| Compound | Case | Theory | Remark | Result |
|---|---|---|---|---|
| T-phase (P42/nmc) Hf₀.₅Zr₀.₅O₂ (110) film with 6 layers of metal ions and vacuum on both sides | indexed on a 3.6 × 3.6 × 5.2 Å cell, Hf and Zr in alternate planes, 2×1 cell, bare, held to its symmetry | one-shot HSE06 on r²SCAN+rVV10 orbitals and geometries | not checked against measurements; keeps its phase only while its symmetry is held; the k-mesh can miss a band edge | VBM depth below the mean vacuum level of the two faces 8.21 eV; E_vac − E_CBM averaged over both faces 3.18 eV; computed band gap Eg (counting any surface states) 5.02 eV |
| free-standing (1̄01) slab of monoclinic (P21/c) HfO₂ with 8 cation layers | in-plane cell optimized, areas taken as A0 (as cut), no surface passivation | one-shot HSE06 on r²SCAN+rVV10 orbitals and geometries | this method missed its lab check; the k-mesh can miss a band edge | ionisation energy from the bulk band edge (mean of both faces) 7.86 eV |